Computed values

MgNiCu2Sb2 in I212121 | r²SCAN+rVV10 | volume: 18 Å³ per atom
Cs2InGaF6 in R-3m | r2SCAN | magnetic moment: 0.0 μB per atom
gamma-Cu9Ga4 | r2SCAN | formation energy: -0.1 eV per atom
intermetallic Y3Pt4 in R-3, rhombohedral, He interstitial (He_i) | r2SCAN (remark: in a cell of 14 atoms) | binding energy of one added He atom: -2.07 eV | volume that one added He atom takes up: 7.6 Å³
C-type aluminum metaphosphate | HSE06 | calculated band gap: 8.0 eV
SrCuRhS3 (strontium copper rhodium sulfide) in P-31m, trigonal | r2SCAN | shear modulus: 42 GPa | Young's modulus: 110 GPa
GdGe28NaSe24Te6 in Pm, monoclinic | HSE06 | calculated band gap: 1.1 eV
Hf3WC4 (hafnium tungsten carbide) in Cmmm, orthorhombic, dilute solid solution of copper | r2SCAN | heat of solution of Cu: 2.21 eV | heat of solution of Cu at saturation: 2.21 eV | change of volume by one atom of Cu: 9.2 Å³ | excess of the heat at saturation over that from the element: 0.00 eV
Nb6CuTe in Pm-3, (201) surface | r2SCAN | work function: 3.9 eV
Hf11Sn2N10 (hafnium tin nitride) in P-6m2, hexagonal | r2SCAN | density: 12.91 g/cm³ | energy above competing phases: 56 meV/atom | cohesive energy: 7.05 eV/atom | states at Fermi level: 0.31 per eV per atom
(100)-oriented ordered Mg0.5Cd0.5Se surface in P-4m2, tetragonal, against: water | band alignment (HSE06, as a correction to r²SCAN+rVV10) (remark: from the mean of two faces 0.3 eV apart) | margin for making hydrogen at pH 7 by HSE06: 0.06 eV | margin for making oxygen at pH 7 by HSE06: 1.31 eV | limiting margin for splitting neutral water by HSE06 at the most stable face: 0.06 eV
zinc pyrovanadate in P-1, triclinic, spin-unpolarized | r²SCANh | calculated least direct gap: 3.87 eV | density: 4.08 g/cm³
TiP-type zirconium monoarsenide | r2SCAN | formation energy: -1.3 eV per atom
ordered Ga0.5Al0.5Te in P-1, triclinic | r²SCAN+rVV10 | volume: 31 Å³ per atom
ordered Mg0.5Zn0.5Sn0.5Ge0.5N2 in Pc, monoclinic | HSE06 | calculated least direct gap: 2.65 eV | calculated band gap with spin-orbit coupling: 2.65 eV
L12 ScPt3 in Pm-3m | r2SCAN | magnetic moment: 0.0 μB per atom